Computed values

Crystal, Space group, Case, Theory, Remark, Result, expt.
SSiSnTe3, -, two-dimensional crystal, PBEsol, doubtful, work function φ 5.01 eV, -
(010) GeO4Ti surface, Cmmm, 9.8 Å thick film, HSEsol, -, CBM depth below vacuum 6.35 eV, -
GeSeTh, I4/mmm, "neutral vacant Se site, 30-site supercell, all Δμ = 0 relative to the elemental phases", SevenNet-l3i5 (machine-learned potential), -, formation energy 3.12 eV, -
lead fluoride, Immm, "Pb-site Bi, +1.6% biaxial strain in the (110) plane, 1/8 doping", PBE, -, computed largest gap near E_F 4.213 eV; computed energy gap between occupied and unoccupied states 0.000 eV, undoped PbF2 (phase not stated): band gap 5.8 eV (300 K)
gold(III) oxide, Fdd2, "neutral vacant O site (3-fold site), 30 atoms per supercell", PBE, -, mean outward NN displacement Δr around the defect -0.082 angstrom; max. displacement of host atoms 0.806 angstrom, -
PtCu, -, "(11-20) film, about 10 Å thick ({110} on the underlying cubic axes), with Ag for the outermost Cu", PBE, -, work function φ 4.64 eV, -
Sn3GeF8, C2, -, PBEsol, -, ΔH_f -2.21 eV atom⁻¹, -
CNNbTa, P3m1, -, PBEsol, -, a-axis length 3.090 angstrom; length of lattice vector c 10.59 angstrom, -
(11-20) CdSnTe2 surface, R-3m, 6.5 Å thick film, LDA, -, computed band gap 0.00 eV, -
MgZn3F8, Immm, -, r2SCAN, -, average ε_∞ 2.289; orientationally averaged refractive index in the long-wavelength limit 1.513, -
MoW2, Fmmm, -, EAM (force field), -, volume 15.8 A^3/atom, -
magnesium germanium nitride, P3m1, -, PBEsol, -, stiffness matrix element C44 53.71 GPa, -